First-principles data

Task: estimate the r2SCAN meta-GGA result for orthorhombic YAsTe (space group Pnma, No. 62).
Answer: electron band mass 0.22 m0

Task: estimate the r²SCAN+rVV10, without spin-orbit coupling, over all directions result for trigonal strontium calcium antimonide SrCa2Sb2 (space group P-3m1, No. 164).
Answer: electron band mass 0.66 m0

Q: What does r2SCAN meta-GGA give for rhombohedral ScGeSe3 (space group R-3, No. 148)?
A: The electron band mass is 0.95 m0.

Task: estimate the r²SCAN, without spin-orbit coupling, over all directions result for monoclinic Cu2CdGeTe3S (space group Cm, No. 8).
Answer: electron band mass 0.15 m0